Computed values

| formula | system | functional | remark | quadrupole coupling C_Q of ¹⁷O [MHz] |
|---|---|---|---|---|
| a-InGaZnO₄ cooled at a rate of 270 × 10¹² K/s | O atom (bonded to 2 Ga and 1 Zn at 1.84 to 2.03 Å), sample 6, generated by quenching, no defect introduced | HSE06 on r²SCAN geometries | such values missed their lab check; a learned potential made the glass | 5.50 |